Computed values

## Co9Al2Ga (space group Immm)
PBEsol results
DOS near EF (about ±0.4 eV): 1.179 states/eV per atom
spin polarization near the Fermi level: -63.52 %
VRH shear modulus G: 71.02 GPa
VRH-averaged elastic modulus E: 191.1 GPa
ω_max(Γ) of the simulation cell: 367.8 1/cm
maximum site-projected spin moment: 1.711 Bohr magnetons

## Y2ZrP3 (space group Fmmm)
optB86b-vdW results
DOS near EF (about ±0.4 eV): 0.286 states/eV per atom

## SiS2F5 (space group C2/m)
rVV10 results
DOS near EF (about ±0.4 eV): 0.157 states/eV per atom
ω_max(Γ) of the simulation cell: 724.7 1/cm

## D022 VAl3 (space group I4/mmm)
PBEsol+SOC results
DOS near EF (about ±0.4 eV): 0.291 states/eV per atom

## monoclinic wolframite-type CuWO4 (space group P2/c)
PBEsol results
remark: not the ground state; doubtful
DOS near EF (about ±0.4 eV): 0.328 states/eV per atom
spin polarization near the Fermi level: -45.55 %

## Mo2InGaO8 (space group Imm2)
LDA results
DOS near EF (about ±0.4 eV): 0.434 states/eV per atom
spin polarization near the Fermi level: 19.18 %
maximum site-projected spin moment: 0.826 Bohr magnetons

## Sc3Bi2S (space group C2/m)
PBEsol results
DOS near EF (about ±0.4 eV): 0.473 states/eV per atom
ω_max(Γ) of the simulation cell: 299.0 1/cm

## Sr2IrPtC2 (space group Pmmm)
HSE06 results
DOS near EF (about ±0.4 eV): 0.292 states/eV per atom

## ZrPt6Si4 (space group P-6m2)
AM05 results
remark: doubtful: the average over energy may be far from the value at the Fermi level itself, and can even change the other way
DOS near EF (about ±0.4 eV): 0.359 states/eV per atom

## Sc6Sn2SiTe3 (space group C2/m), at 0.5 GPa
HSEsol+SOC results
DOS near EF (about ±0.4 eV): 0.174 states/eV per atom

## LaYRh2 (space group Pm)
HSE12+SOC results
DOS near EF (about ±0.4 eV): 0.288 states/eV per atom
mixing enthalpy with respect to Cmcm LaRh and Cmcm YRh: 8.846 meV per atom

## BaYZnAg3 (space group Cc)
r²SCAN results
DOS near EF (about ±0.4 eV): 0.623 states/eV per atom
ω_max(Γ) of the simulation cell: 165.2 1/cm

## Ba10CaLa (space group I4/mmm), +2% biaxial strain in the (100) plane
mBEEF results
DOS near EF (about ±0.4 eV): 1.606 states/eV per atom
total energy per atom referenced to zero strain: 1.803 meV per atom
average in-plane stress (tensile positive): 0.328 GPa

## MoPb2 (space group I4/mcm)
PBEsol results
DOS near EF (about ±0.4 eV): 0.624 states/eV per atom
VRH shear modulus G: 64.66 GPa
VRH-averaged elastic modulus E: 161.6 GPa
c11: 186.9 GPa
c12: 45.85 GPa
c13: 74.38 GPa

## Hf2ZrTi3N6 (space group C2/m), +1.6% uniaxial strain along [100]
HSE06 results
DOS near EF (about ±0.4 eV): 0.317 states/eV per atom
total energy per atom referenced to zero strain: 3.127 meV per atom
applied uniaxial stress (σ > 0 for tension): 5.939 GPa

## SnZr3STe7 (space group P3m1)
r2SCAN+rVV10 results
DOS near EF (about ±0.4 eV): 0.258 states/eV per atom

## FeIr3Al2 (space group P-3m1)
r2SCAN+rVV10 results
DOS near EF (about ±0.4 eV): 0.409 states/eV per atom
spin polarization near the Fermi level: -43.79 %
maximum site-projected spin moment: 3.392 Bohr magnetons

## La3Au2Zn (space group P4/mmm)
vdW-DF-C09 results
DOS near EF (about ±0.4 eV): 0.938 states/eV per atom

## nine-layer rhombohedral BaRuO3, -2.4% uniaxial strain along [11-20]
PBEsol results
remark: doubtful: the average over energy may be far from the value at the Fermi level itself, and can even change the other way
DOS near EF (about ±0.4 eV): 0.582 states/eV per atom

## NaTiFeBiO6 (space group R3)
LDA results
DOS near EF (about ±0.4 eV): 0.353 states/eV per atom
spin polarization near the Fermi level: 21.77 %
maximum site-projected spin moment: 3.250 Bohr magnetons

## Ti2Mo2S5Te3 (space group P3m1)
r2SCAN+D3(BJ)-ATM results
DOS near EF (about ±0.4 eV): 0.398 states/eV per atom

## InGaY4Sb6 (space group Cm)
LDA results
DOS near EF (about ±0.4 eV): 0.235 states/eV per atom

## Sc6InGa2S3 (space group C2/m)
LDA results
DOS near EF (about ±0.4 eV): 0.474 states/eV per atom

## HfVSn (space group I4/mmm)
vdW-DF3-opt2 results
DOS near EF (about ±0.4 eV): 0.713 states/eV per atom

## Nb2CSeTe (space group Cm)
vdW-DF2 results
DOS near EF (about ±0.4 eV): 0.322 states/eV per atom

## CoPt3Si8 (space group Pm-3m)
r2SCAN-L results
DOS near EF (about ±0.4 eV): 0.203 states/eV per atom
mixing enthalpy with respect to Fm-3m CoSi2 and Fm-3m PtSi2: -11.77 meV per atom

## CrIr3 (space group Pm-3m)
r²SCAN results
DOS near EF (about ±0.4 eV): 0.688 states/eV per atom
spin polarization near the Fermi level: 36.26 %
maximum site-projected spin moment: 2.381 Bohr magnetons

## LaZnAl (space group Imm2)
HSE06 results
DOS near EF (about ±0.4 eV): 0.438 states/eV per atom

## Hf6W3Pd2Au (space group Cmmm)
r2SCAN+D3(BJ) results
DOS near EF (about ±0.4 eV): 0.682 states/eV per atom
mixing enthalpy with respect to P4/mmm Hf2WPd and P4/mmm Hf2WAu: 4.198 meV per atom

## Ca2Ge4AsP3 (space group Pm)
r2SCAN+rVV10 results
DOS near EF (about ±0.4 eV): 0.084 states/eV per atom
VRH shear modulus G: 48.05 GPa
VRH-averaged elastic modulus E: 113.8 GPa
ω_max(Γ) of the simulation cell: 309.6 1/cm
mixing enthalpy with respect to R-3m CaGe2P2 and R-3m CaGe2As2: 3.142 meV per atom
Poisson's ratio νH in the Hill approximation: 0.184

## Cd2SnPbGe2P2As2 (space group P1)
vdW-DF2 results
DOS near EF (about ±0.4 eV): 0.225 states/eV per atom

## Y3Ag2AuCu3In3 (space group Imm2)
HSE12s results
DOS near EF (about ±0.4 eV): 0.291 states/eV per atom
mixing enthalpy with respect to F-43m YAgCuIn and F-43m YAuCuIn: -0.215 meV per atom